Task: estimate the r2SCAN meta-GGA result for FeAs4 (space group C2221).
Answer: Fe–As nearest-neighbor distance 2.30 Å

Q: What does r2SCAN meta-GGA give for Ba1 F8 In2 Zr1 (space group No. 10)?
A: The Zr–F nearest-neighbor distance is 2.00 Å, the In–F nearest-neighbor distance is 2.57 Å and the Ba–F nearest-neighbor distance is 2.63 Å.